Computed values

PtCeBa2O6 (Fm-3m, no. 225) by DFT (r2SCAN) -> ΔH_f -2.64 eV atom⁻¹
CrSb2S4Br (C2/m, no. 12) by DFT (r2SCAN) -> ΔH_f -0.59 eV atom⁻¹
Ag2CaS2 (P-3m1, no. 164) by DFT (r2SCAN) -> ΔH_f -1.04 eV atom⁻¹
InCoHf2 (C2/m, no. 12) by DFT (r2SCAN) -> ΔH_f -0.29 eV atom⁻¹
half-Heusler PtScSb (F-43m, no. 216) by DFT (r2SCAN) -> ΔH_f -1.31 eV atom⁻¹
Ba3Ge2B6O16 (P-1, no. 2) by DFT (r2SCAN) -> ΔH_f -2.67 eV atom⁻¹
Li2Sn2Se3 (C2/m) by DFT (r2SCAN) -> ΔH_f -0.82 eV atom⁻¹
BaPtSb (P-6m2) by DFT (r2SCAN) -> ΔH_f -1.09 eV atom⁻¹
HfNi2Si3 (I4/mmm) by DFT (r2SCAN) -> ΔH_f -0.45 eV atom⁻¹
ilmenite-type CuVO3 (R-3) by r²SCAN+U+rVV10 -> ΔH_f -1.80 eV atom⁻¹
CdI2-type iridium ditelluride by vdW-DF3-opt2 -> ΔH_f -0.24 eV atom⁻¹
AlInTe3 (Cc, no. 9) by HSEsol -> ΔH_f -0.47 eV atom⁻¹
Y2Co2NiB6 (Cmmm) by DFT (r2SCAN) -> ΔH_f -0.56 eV atom⁻¹
scandium monotelluride (Fm-3m, no. 225) by r²SCAN+rVV10 -> ΔH_f -1.28 eV atom⁻¹
BaMgO2 (P3121) by HSEsol -> ΔH_f -2.71 eV atom⁻¹
Cd4HgTe5 (I-4, no. 82) by hybrid DFT (HSE06) -> ΔH_f -0.53 eV atom⁻¹